## Ca3CoIn3Sn2 in P-62m
vdW-DF2 results
density of states within about 0.4 eV of the Fermi level: 0.528 states/eV per atom

## Sr5Al6 in P-6m2, neutral Sr vacancy (5-fold site), simulation box of 33 atoms
HSE06 hybrid DFT results
density of states within about 0.4 eV of the Fermi level: 0.569 states/eV per atom

## Sc4CuC2Sb in P-6m2, neutral C vacancy, 32-atom cell
HSE06 hybrid DFT results
density of states within about 0.4 eV of the Fermi level: 0.477 states/eV per atom

## Sn2GeTe4 in P-1, substitutional Bi impurity at the Sn site, 1 out of 10
r2SCAN meta-GGA results
density of states within about 0.4 eV of the Fermi level: 0.356 states/eV per atom

## BaMgAgGe2 in I-4m2
r2SCAN meta-GGA results
density of states within about 0.4 eV of the Fermi level: 0.262 states/eV per atom

## YRu2Ga2B in P4/mmm
r2SCAN+D3(BJ)+SOC results
density of states within about 0.4 eV of the Fermi level: 0.335 states/eV per atom

## Nb4V2CN5 in P3m1, substitutional S impurity at the N site (site 4 of 5), 1 out of 20
HSE06 hybrid DFT results
density of states within about 0.4 eV of the Fermi level: 0.234 states/eV per atom

## Au4In5Sn3 in Cm, Cd substituting for In (site 3 of 5), 1 in 15
DFT (PBEsol) results
density of states within about 0.4 eV of the Fermi level: 0.341 states/eV per atom